Computed values

With r²SCAN, we obtain for a (11-20)-oriented ScTiSbO6 surface [P-31c, no. 163] (terminated by 2 O over O, from the bulk band edges) an IP of 7.8 eV.
Calculations on a (11-20)-oriented trigonal Te surface [P3121, no. 152] (terminated by Te over 2 Te, from the bulk band edges) with HSE06 yield an IP of 5.0 eV. Experimentally, Te (P3121) has an ionisation energy of 4.9 eV (sum of gap and electron affinity).
Calculations on the (201) surface of Dy2O3 [Ia-3] (ending in O over Dy, DyO2, 2 O and O, from the bulk band edges) with r²SCAN (remark: 4f levels left out) yield an IP of 6.1 eV.
With HSE06, we obtain for a (001) slab of Y2O2(O2) [C2/m, no. 12] (terminated by O over Y, from the bulk band edges) an IP of 6.6 eV.
Calculations on a (10-10)-oriented 6H-A phase of Ba3NiSb2O9 surface (terminated by half a plane of Ba2Ni2 over O, from the bulk band edges) with HSE06 yield an IP of 5.7 eV.
With r²SCAN, we obtain for the (111) surface of NdSeF [P4/nmm] (ending in Nd over Se, from the bulk band edges) (remark: 4f levels left out) an IP of 4.5 eV.
Calculations on a (011)-oriented Ag2W2O7 surface [P-1, no. 2] (terminated by Ag over O, from the bulk band edges) with HSE06 yield an IP of 6.2 eV.
With HSE06, we obtain for a (100)-oriented AgCrF4 surface [P21/c, no. 14] (terminated by half a plane of Ag over F, from the bulk band edges) an IP of 6.1 eV.
Calculations on the (001) surface of MgCr2O4 [Cmcm] (ending in O over Cr, from the bulk band edges) with r2SCAN+U yield an IP of 5.9 eV.
With r²SCAN, we obtain for a (010)-oriented CuCdAlS3 surface [Cm, no. 8] (terminated by CuCdAlS3 over CuCdAlS3, from the bulk band edges) an IP of 5.1 eV.
Calculations on a (-221) slab of fibrous red phosphorus (P) (terminated by P (out of 6 P) over 3 P (out of 7 P), 4 P, 4 P (out of 7 P), 5 P (out of 6 P) and 8 P, from the bulk band edges) with HSE06 yield an IP of 6.0 eV.
Calculations on a (001)-oriented ordered Ge0.3125Si0.6875 surface [Cm, no. 8] (terminated by Ge over Ge and Ge, from the bulk band edges) with r²SCAN yield an IP of 4.6 eV.
Calculations on a (10-11)-oriented hexagonal NiSe surface (terminated by half a plane of Ni over Se, from the bulk band edges) with r²SCAN yield an IP of 5.2 eV.
With r²SCAN, we obtain for a (100)-oriented CsSb2F7 surface [C2/c, no. 15] (terminated by half a plane of Cs over F, from the bulk band edges) an IP of 5.1 eV.
With r2SCAN+rVV10, we obtain for a (10-14)-oriented TlErS2 surface [R-3m, no. 166] (terminated by S over TlEr, from the bulk band edges) (remark: 4f levels left out) an IP of 4.4 eV.
With HSE06, we obtain for a (100)-oriented FeMo3S4 surface [P-1, no. 2] (terminated by Fe over S, from the bulk band edges) an IP of 5.2 eV.